r²SCAN+U predicts that BaNiO2 (Cmcm) has an electron effective mass of 1.70 m_0.